Computed values

compound  system  functional  remark  result
clean ruthenium (0001) surface  reaction [C7H8N]* + Ru(tmm)(CO)3 → [C7H8N]Ru(tmm)(CO)2* + CO (Ru(tmm)(CO)3 = tricarbonyl(trimethylenemethane)ruthenium) at a full inhibitor layer of p-toluidine (bound by toluidine → C7H8N* + ½ H2; 1.9 per nm²), 1.57 nm² supercell, gas pressure 10 Pa  transition-state theory on optB88-vdW//r2SCAN+rVV10  not checked against measurements; an unconfirmed saddle; with estimated vibrations  log10 of the rate constant of the reaction from the adsorbed state in s⁻¹ (250 °C) -0.8
amorphous HfO<sub>2</sub> with 6.7 OH per 100 Å² of surface  reaction [C8H17O3P]H* + Hf(NMe2)4 → [C8H17O3P]Hf(NMe2)3* + HNMe2 (Hf(NMe2)4 = tetrakis(dimethylamido)hafnium) at a full inhibitor layer of octylphosphonic acid (bound by OctPO3H2 + OH* → PC8H17O3* + H* + H2O; 5.0 per nm²), less one molecule per cell,, 1.19 nm² supercell, gas pressure 10 Pa  transition-state theory on optB88-vdW//r2SCAN+rVV10  not checked against measurements; from a constrained structure, not a true saddle; one patch of a glass that a learned potential made; the reference layer relaxed to a lower form; with estimated vibrations  log10 of the rate constant of the reaction from the adsorbed state in s⁻¹ (250 °C) -38.5
clean copper (111) surface  reaction HfCp(NMe2)3 → Hf(C5H5)(NMe2)2* + NMe2* (HfCp(NMe2)3 = (cyclopentadienyl)tris(dimethylamido)hafnium) at a full inhibitor layer of isopropanol (bound by iPrOH → C3H7O* + ½ H2; 3.4 per nm²), less one molecule per cell,, 1.48 nm² supercell, gas pressure 10 Pa  transition-state theory on rev-vdW-DF2//r2SCAN+rVV10  not checked against measurements; a lower path may exist; the inhibitors move aside, over an unknown barrier; with estimated vibrations  log10 of the rate constant of the reaction from the adsorbed state in s⁻¹ (250 °C) -13.9
amorphous Al2O3 with 7.2 OH per nm²  reaction [C6H6N]* + ZnEt2 → Et* + [C6H6N]ZnEt (ZnEt2 = diethylzinc) at a full inhibitor layer of aniline (bound by aniline + OH* → C6H6N* + H2O; 4.5 per nm²), 1.11 nm² cell, gas at 10 Pa  transition-state theory on optB88-vdW//r2SCAN+rVV10  not checked against measurements; a higher saddle may lie on the way; one patch of a glass that a learned potential made; the slab has a lower form; with estimated vibrations  log10 of the rate constant of the reaction from the adsorbed state in s⁻¹ (250 °C) -14.2
amorphous SiO2 with 4.1 OH per nm²  reaction [C7H5O2]* + MoCl5 → Cl* + [C7H5O2]MoCl4 at a full inhibitor layer of benzoic acid (bound by PhCOOH + OH* → C7H5O2* + H2O; 3.4 per nm²), less one molecule per cell,, 1.45 nm² cell, gas at 10 Pa  transition-state theory on rev-vdW-DF2//r2SCAN+rVV10  not checked against measurements; one patch of a glass that a learned potential made; the slab has a lower form; with estimated vibrations  log10 of the rate constant of the reaction from the adsorbed state in s⁻¹ (400 °C) -3.0
Si(100)-(2×1), with one NH2 and one H on each dimer, and every NH2 on the same side of the row  reaction [C4H9S]* + Ru(EtCp)2 → EtCp* + [C4H9S]Ru(EtCp) (Ru(EtCp)2 = bis(ethylcyclopentadienyl)ruthenium) at a full inhibitor layer of butanethiol (bound by BuSH + NH2* → C4H9S* + NH3; 3.4 per nm²), less one molecule per cell,, 1.18 nm² cell, gas at 10 Pa  transition-state theory on optB88-vdW//r2SCAN+rVV10  not checked against measurements; a higher saddle may lie on the way; crowded by its periodic images; from a constrained structure, not a true saddle; with estimated vibrations  log10 of the rate constant of the reaction from the adsorbed state in s⁻¹ (250 °C) -25.6
clean molybdenum (110) surface  reaction [C4H9S]* + MoCp2H2 → H* + [C4H9S]MoH(C5H5)2 (MoCp2H2 = bis(cyclopentadienyl)dihydridomolybdenum) at a full inhibitor layer of butanethiol (bound by BuSH → C4H9S* + ½ H2; 5.9 per nm²), 1.54 nm² supercell, gas pressure 10 Pa  transition-state theory on r2SCAN+rVV10  not checked against measurements; a higher saddle may lie on the way; from a constrained structure, not a true saddle; the top may be a constrained point on the way into the layer; with estimated vibrations  log10 of the rate constant of the reaction from the adsorbed state in s⁻¹ (250 °C) -34.2
bare W(110)  reaction [C4H9S]* + Ru(EtCp)2 → EtCp* + [C4H9S]Ru(EtCp) (Ru(EtCp)2 = bis(ethylcyclopentadienyl)ruthenium) at a full inhibitor layer of butanethiol (bound by BuSH → C4H9S* + ½ H2; 6.1 per nm²), less one molecule per cell,, 1.48 nm² cell, gas at 10 Pa  transition-state theory on optB88-vdW//r2SCAN+rVV10  not checked against measurements; from a constrained structure, not a true saddle; the reference layer relaxed to a lower form; with estimated vibrations  log10 of the rate constant of the reaction from the adsorbed state in s⁻¹ (250 °C) -44.9
native oxide of molybdenum, modeled as amorphous MoO<sub>3</sub> with 4.1 OH per nm²  reaction O-[C4H12NSi]* + Ru(EtCp)2 → O-Ru(EtCp)* + [C4H12NSi]EtCp (Ru(EtCp)2 = bis(ethylcyclopentadienyl)ruthenium) at a full inhibitor layer of bis(dimethylamino)dimethylsilane (bound by SiMe2(NMe2)2 + H* → SiC4H12N* + C2H7N; 2.0 per nm²), less one molecule per cell,, 1.46 nm² supercell, gas pressure 10 Pa  transition-state theory on rev-vdW-DF2//r2SCAN+rVV10  not checked against measurements; from a constrained structure, not a true saddle; its electronic state is in doubt; one patch of a glass that a learned potential made; the adsorbed precursor is ionized, so this holds only at about one per cell; with estimated vibrations  log10 of the rate constant of the reaction from the adsorbed state in s⁻¹ (250 °C) -19.0
Si0.5Ge0.5(100)-(2×1), with one H on each dimer atom  reaction Si-H* + MoCl5 → Si-Cl* + MoHCl4, 1.22 nm² cell, gas at 10 Pa  transition-state theory on optB88-vdW//r2SCAN+rVV10  r2SCAN+rVV10 missed its lab check on sticking probabilities; one random arrangement of the alloy; the saddle may be that of another motion; with estimated vibrations  log10 of the rate constant of the reaction from the adsorbed state in s⁻¹ (250 °C) 6.2
clean TiN(100)  reaction [C7H8N]* + MoO2Cl2 → Cl* + [C7H8N]MoO2Cl at a full inhibitor layer of p-toluidine (bound by toluidine → C7H8N* + ½ H2; 5.6 per nm²), 1.78 nm² supercell, gas pressure 10 Pa  transition-state theory on rev-vdW-DF2//r2SCAN+rVV10  not checked against measurements; from a constrained structure, not a true saddle; other bonds change too; the top may be a constrained point on the way into the layer; with estimated vibrations  log10 of the rate constant of the reaction from the adsorbed state in s⁻¹ (400 °C) -28.4
H-passivated Ge(100)-2×1 with each dimer atom bonded to one H  reaction MoF6 → MoF5* + F*, 1.28 nm² supercell, gas pressure 10 Pa  transition-state theory on HSE06-D3(BJ)//r2SCAN+rVV10  r2SCAN+rVV10 missed its lab check on sticking probabilities; a structure isn't fully relaxed; an electron probably moves on adsorption; its electronic state is in doubt; with estimated vibrations  log10 of the rate constant of the reaction from the adsorbed state in s⁻¹ (250 °C) -2.8
Co native oxide surface model: wurtzite CoO(0001), 5.7 OH/nm², all bridging  reaction O-H* + Ru(tmm)(CO)3 → O-Ru(CO)3(tmm·H)* (Ru(tmm)(CO)3 = tricarbonyl(trimethylenemethane)ruthenium) at a full inhibitor layer of ethanol (bound by EtOH + OH* → C2H5O* + H2O; 5.7 per nm²), less one molecule per cell,, 1.40 nm² supercell, gas pressure 10 Pa  transition-state theory on HSE06-D3(BJ)//r2SCAN+rVV10  not checked against measurements; a higher saddle may lie on the way; from a constrained structure, not a true saddle; the constraint may raise the top; with estimated vibrations  log10 of the rate constant of the reaction from the adsorbed state in s⁻¹ (250 °C) -17.7
amorphous Si3N4 with 4.3 F and 4.3 NH per nm²  reaction Ru(dmbd)(CO)3 → RuC9H10O3* (in which the surface's Si-N bond parts; Ru(dmbd)(CO)3 = tricarbonyl(2,3-dimethylbutadiene)ruthenium), 1.16 nm² cell, gas at 10 Pa  transition-state theory on rev-vdW-DF2//r2SCAN+rVV10  this method missed its lab check on sticking probabilities; its edge-sharing tetrahedra may be unusually reactive; one patch of a glass that a learned potential made; the slab has a lower form; with estimated vibrations  log10 of the rate constant of the reaction from the adsorbed state in s⁻¹ (250 °C) -7.2
wurtzite-phase ZnO(0001) hydroxylated to a coverage of 5.6 bridge-bonded OH per nm²  reaction RuCp2 → Ru(C5H5)* + C5H5* (RuCp2 = bis(cyclopentadienyl)ruthenium), 1.08 nm² supercell, gas pressure 10 Pa  transition-state theory on optB88-vdW//r2SCAN+rVV10  r2SCAN+rVV10 missed its lab check on sticking probabilities; from a constrained structure, not a true saddle; the polar slab has an unscreened field; with estimated vibrations  log10 of the rate constant of the reaction from the adsorbed state in s⁻¹ (250 °C) -1.4
clean platinum (111) surface  reaction Ru(tmm)(CO)3 → Ru(tmm)(CO)2* + CO* (Ru(tmm)(CO)3 = tricarbonyl(trimethylenemethane)ruthenium) at a full inhibitor layer of trimethoxy(propyl)silane (bound by Si(nPr)(OMe)3 → SiC6H15O3* + ½ H2; 1.8 per nm²), 1.67 nm² supercell, gas pressure 10 Pa  transition-state theory on optB88-vdW//r2SCAN+rVV10  not checked against measurements; from a constrained structure, not a true saddle; the inhibitors move aside, over an unknown barrier; the top may be a constrained point on the way into the layer; with estimated vibrations  log10 of the rate constant of the reaction from the adsorbed state in s⁻¹ (250 °C) 10.5; log10 of the reverse rate constant in s⁻¹ (250 °C) 11.6
rutile SnO<sub>2</sub>(110), hydroxylated (terminal OH: 4.7 nm⁻², bridging OH: 4.7 nm⁻²)  reaction O-H* + HfCl4 → O-HfCl3* + HCl at a full inhibitor layer of (dimethylamino)trimethylsilane (bound by SiMe3(NMe2) + H* → SiC3H9* + C2H7N; 2.3 per nm²), 1.29 nm² supercell, gas pressure 10 Pa  transition-state theory on optB88-vdW//r2SCAN+rVV10  not checked against measurements; from a constrained structure, not a true saddle; sensitive to the slab's thickness; with estimated vibrations  log10 of the rate constant of the reaction from the adsorbed state in s⁻¹ (250 °C) -5.5
amorphous WO3 with 4.1 OH per nm² (a model of tungsten's native oxide)  reaction MoCl5 → MoCl4* + Cl* at a full inhibitor layer of butylphosphonic acid (bound by BuPO3H2 + OH* → PC4H10O3* + H2O; 1.4 per nm²), 1.46 nm² cell, gas at 10 Pa  transition-state theory on rev-vdW-DF2//r2SCAN+rVV10  not checked against measurements; from a constrained structure, not a true saddle; one patch of a glass that a learned potential made; the top may be a constrained point on the way into the layer; with estimated vibrations  log10 of the rate constant of the reaction from the adsorbed state in s⁻¹ (400 °C) 8.8
amorphous Ta<sub>2</sub>O<sub>5</sub> with 4.7 OH per 100 Å² of surface  reaction O-H* + Ru(EtCp)(dmpd) → O-Ru(dmpd)* + EtCpH (Ru(EtCp)(dmpd) = (2,4-dimethylpentadienyl)(ethylcyclopentadienyl)ruthenium), 1.27 nm² supercell, gas pressure 10 Pa  transition-state theory on rev-vdW-DF2//r2SCAN+rVV10  this method missed its lab check on sticking probabilities; one patch of a glass that a learned potential made; the saddle may be that of another motion; the slab has a lower form  log10 of the rate constant of the reaction from the adsorbed state in s⁻¹ (250 °C) -0.2